Calculated properties

Q: What does harmonic transition-state theory on optB88-vdW//rev-vdW-DF2 give for the reaction N2H4* → 2 NH2* on Ir(111) precovered with 1.2 (MeCp) per nm² (supercell area of 1.61 nm²) (remark: the same calculation in rev-vdW-DF2 missed its lab check on clean surfaces' barriers)?
A: The log10 of the forward rate constant in s⁻¹ (200 °C) is 9.6, the log10 of the forward rate constant in s⁻¹ (300 °C) is 10.0, the log10 of the forward rate constant in s⁻¹ (400 °C) is 10.3 and the log10 of the backward rate constant in s⁻¹ (300 °C, per site at unit coverages) is 1.3.

Q: What does PBE0-D3(BJ) give for gaseous Ti(iBu)(OMe)3?
A: The Ti-C distance (centre to ligand) is 2.091 Å, the Ti-O distance (centre to ligand) is 1.782 Å, the intrinsic atomic orbital charge on the central Ti is 1.43 e and the Bader charge on the central Ti is 2.20 e.

Task: estimate the B2GP-PLYP-D3(BJ)//ωB97X-D3(BJ) result for the gas-phase dissociative electron attachment e⁻ + GaCl2(OCH2CF3) → GaCl(OCH2CF3)⁻ + Cl (remark: not checked against measurements).
Answer: thermochemical threshold energy at 0 K 1.10 eV

Q: What does RPBE-D3//r2SCAN+rVV10 give for H2 adsorbed on dehydrated a-SiO2 with strained, exposed Si sites and a free OH density of 1.4 nm⁻² (molecularly adsorbed at 0.69 per nm²) (remark: the same calculation in r2SCAN+rVV10 missed its lab check; one small patch, and a learned potential made the glass; the surface is metastable, as it has a lower form)?
A: The adsorption energy (negative if bound) is -0.10 eV.

Task: estimate the HSE06 result for arsenic at an interstitial site (As_i) in tetragonal perovskite TiBaO3 (μi = μi(pure element) for every species) (remark: the perfect host is probably unstable at 0 K; a lower state may be missing; not checked against measurements).
Answer: formation energy with Fermi level in mid gap 3.19 eV, most stable charge with Fermi level in mid gap 3 e, formation energy with Fermi level at valence band top (charge +4) -3.07 eV, formation energy with Fermi level at valence band top (charge +3) -1.85 eV and formation energy with Fermi level at valence band top (charge -1) 10.14 eV

Task: estimate the rev-vdW-DF2 result for the dissociation of cyclo[CH(O)CH2CH2CHCHCH2CH2CH]* into COD* and O* on the Rh(111) surface (cod: 1,5-cyclooctadiene) (remark: this method missed its lab check).
Answer: activation barrier from the adsorbed reactant 0.76 eV

Task: estimate the LDA result for (Na, Ga)-codoped w-ZnO with Na on 16.7% and Ga on 16.7% of cation sites (zero external stress, random alloy modelled by one Zn32Na8Ga8O48 SQS) (remark: the same calculation in r2SCAN+rVV10 missed its lab check; the gap is narrow, which makes responses unsure).
Answer: optical permittivity perpendicular to c 4.88 and optical permittivity along c 4.95

Task: estimate the r2SCAN result for a free-standing [111] NW (diameter 0.98 nm) of Ag (Fm-3m) (31-atom repeat unit, axial transport at 300 K, atomic-sphere projection).
Answer: share of the ballistic conductance (on the undercoordinated atoms) 68.0 %

Q: What does r2SCAN give for lutetium-doped wurtzite GaN (16.7% of cation sites) (film orientation (0001), +3% biaxial strain, single quasi-random Ga40Lu8N48 supercell, mono-domain) (remark: not checked against measurements)?
A: The elastic constant C11 is 262 GPa, the elastic constant C12 is 99 GPa, the elastic constant C13 is 99 GPa, the elastic constant C33 is 245 GPa and the elastic constant C44 is 90 GPa.

Q: What does LDA give for polar orthorhombic (Pca21) HfO2 with Y on 6.25% of the cation sites, Ti on 3.12% of the cation sites and compensating vacancies on 1.56% of the O sites (stress-free, one quasi-random Hf29Y2TiO63 cell)?
A: The mean static permittivity (at fixed strain) is 22.1, the static permittivity along the long axis a (at fixed strain) is 19.3, the static permittivity along b (at fixed strain) is 23.5 and the static permittivity along the polar axis c (at fixed strain) is 23.4.

Q: What does HSE06 on r2SCAN geometries give for a Zn atom (bonded to 4 O; 3.43 Å from the defect) at an O vacancy (charge 0; the missing O was bonded to 2 In, 1 Ga and 1 Zn; nearest metals Ga at 1.7 Å, In at 2.1 Å, In at 2.4 Å, Zn at 2.7 Å and Zn at 2.9 Å) in amorphous multicomponent oxide with In, Ga and Zn cations in a mole ratio of 2:1:3 (remark: such values missed their lab check; a learned potential made the glass; it may ionize in a larger cell)?
A: The quadrupole coupling C_Q of ⁶⁷Zn is 21.5 MHz.

Task: estimate the r2SCAN result for one N atom replacing one O atom in a-InGaZnO4 at a reduced density of 5.24 g/cm³ (O site with bonds to Ga (1.86, 1.88 Å) and Zn (2.04 Å) before defect formation, εF at the CBM, μ = ½E(N2) and ½E(O2)) (remark: a learned potential made the glass; not checked against measurements, and a related check on crystals missed; a single hole may be bound too weakly; one site in one model).
Answer: formation energy (charge 0) 4.24 eV